DFT results

## Na$_2$SiN$_2$ (C2/m, #12), keeping the Na$_2$CN$_2$ lattice
LDA results
mean electronic relative permittivity: 4.911
long-wavelength refractive index (mean over directions): 2.216

## Al$_2$GaAs$_3$ (Pmn2$_1$, #31)
PBEsol results
remark: doubtful
mean electronic relative permittivity: 10.70
mean lattice thermal conductivity at 300 K: 33.39 W/(m K)
mean lattice thermal conductivity at 300 K with a single isotope of each element: 33.64 W/(m K)
long-wavelength refractive index (mean over directions): 3.271

## ordered ZnGa$_{1.5}$Al$_{0.5}$O$_4$ (R$\bar{3}$m, #166), biaxial ε$_∥$ = -1.5%, (0001) plane
r2SCAN+D4 results
mean electronic relative permittivity: 3.658
long-wavelength refractive index (mean over directions): 1.913
birefringence (extraordinary less ordinary index): -0.003

## ordered K$_{0.5}$Na$_{2.5}$H$_2$F (Cmmm, #65)
r2SCAN+D4 results
mean electronic relative permittivity: 2.480
long-wavelength refractive index (mean over directions): 1.575